crystal, method, remark, base-10 logarithm of the per-site forward rate constant in s⁻¹ at 200 °C and unit coverages, base-10 logarithm of the per-site forward rate constant in s⁻¹ at 300 °C and unit coverages, base-10 logarithm of the per-site forward rate constant in s⁻¹ at 400 °C and unit coverages, "log₁₀(k_−1/s⁻¹), reverse step, per site with θ = 1 for each reacting adsorbate, T = 300 °C"
reaction C₂H₄* + O* → CH₂CH* + OH* on the Ru(10-11) surface, harmonic transition-state theory on rev-vdW-DF2, this method missed its lab check on barriers, 2.1, 4.0, 5.3, 6.2